Simulation summary

* tetragonal CaCu4Au8 (space group I4/mmm, tetragonal): DFT (r2SCAN) copper 3d occupation number per atom 9.8, normalized first moment of the occupied Cu 3d projected density of states about E_F -2.58 eV, gold 5d occupation number per atom 9.8, normalized first moment of the occupied Au 5d projected density of states about E_F -4.53 eV
* tetragonal CoNiPt2 (space group P4/mmm, tetragonal): DFT (r2SCAN) enthalpy of formation -0.14 eV atom⁻¹
* monoclinic Ag2B2Se3S (space group C2, monoclinic): DFT (r2SCAN) VB1–VB2 splitting 0.11 eV
* tetragonal LaPdP (space group I4_1md, tetragonal): DFT (r2SCAN) minimum Pd–P interatomic distance 2.42 angstrom, minimum La–P interatomic distance 3.18 angstrom
* LaBi2O4Se (space group P4/mmm): DFT (r2SCAN) magnitude of e²qQ/h at the Bi site 191 MHz, highest ν_NQR(Bi) 31.9 MHz, electric field gradient (EFG) V_zz at oxygen nuclei 7.82 ×10²¹ V/m², asymmetry parameter of the electric field gradient at O 0.97, magnitude of e²qQ/h at the O site 4.84 MHz, highest ν_NQR(O) 1.29 MHz
* Cs2CdTiS4 (space group Fddd): r2SCAN+rVV10 mean atomic volume 31.6 Å³ per atom
* monoclinic Pt5Al (space group C2/m, monoclinic): DFT (r2SCAN) electric field gradient (EFG) V_zz at aluminum nuclei -1.47 ×10²¹ V/m², asymmetry parameter of the electric field gradient at Al 0.15, magnitude of e²qQ/h at the Al site 5.19 MHz, highest ν_NQR(Al) 1.55 MHz
* Ba2SbS3 (space group Immm): r2SCAN+rVV10 absorptive part of the interband relative permittivity at 0.5 eV 5.4, absorptive part of the interband relative permittivity at 0.75 eV 1.4, absorptive part of the interband relative permittivity at 1 eV 1.1, absorptive part of the interband relative permittivity at 1.25 eV 11, absorptive part of the interband relative permittivity at 1.5 eV 6.5, absorptive part of the interband relative permittivity at 2 eV 2.7
* orthorhombic CsTc2F11 (space group Ibam, orthorhombic): DFT (r2SCAN) magnitude of e²qQ/h at the Tc site 22.9 MHz, highest ν_NQR(Tc) 3.81 MHz
* orthorhombic CaNiAl3 (space group Pnma, orthorhombic): DFT (r2SCAN) compression modulus 80 GPa
* elpasolite Cs2KScCl6: r2SCAN+rVV10 avg. Bader vol. (Cs) 40.5 Å³, avg. Bader vol. (K) 18.7 Å³, avg. Bader vol. (Sc) 9.4 Å³, avg. Bader vol. (Cl) 34.2 Å³
* monoclinic Rb3NaU2Se6 (space group C2/m, monoclinic): r2SCAN+rVV10 enthalpy of formation -1.58 eV atom⁻¹
* orthorhombic Rb2Be3Se4 (space group Ibam, orthorhombic): DFT (r2SCAN) conduction-band density-of-states effective mass 0.47 m_0, effective DOS N_c (T = 300 K) 8e+18 cm^-3, CB1–CB2 separation 0.52 eV, m_h 1.6 m_0, m*_DOS,h 2.8 m_0, valence-band effective DOS at 300 K 1.2e+20 cm^-3
* rhombohedral CuV3(PO4)6 (space group R3, rhombohedral): DFT (r2SCAN) enthalpy of formation -2.20 eV atom⁻¹
* CaCdPb (space group P-62m): DFT (r2SCAN) compression modulus 43 GPa
* monoclinic Rb3AlCl6 (space group P2_1/c, monoclinic): r2SCAN+rVV10 effective mass of holes in the b direction 12 m_0, hole effective mass at 3° from the a axis 21 m_0, hole effective mass at 3° from the c* axis 37 m_0